Calculated properties

Q: What does PBEsol give for RhRu<sub>2</sub> in No. 15?
A: The density of states within about 0.2 eV of the Fermi level is 0.872 states/eV per atom.

Q: What does PBE+D3(BJ) give for TlAuCl<sub>4</sub> in No. 12 (remark: doubtful)?
A: The density of states within about 0.2 eV of the Fermi level is 0.368 states/eV per atom.

Q: What does RPBE give for VPdGeSi in No. 6?
A: The density of states within about 0.2 eV of the Fermi level is 0.557 states/eV per atom.

Q: What does rev-vdW-DF2 give for Co<sub>2</sub>PCl in No. 160?
A: The density of states within about 0.2 eV of the Fermi level is 0.490 states/eV per atom, the mean Fermi velocity is 2.403 10⁵ m/s, the spin polarisation near the Fermi level is -13.36 % and the largest spin moment on one atom is 1.567 μB.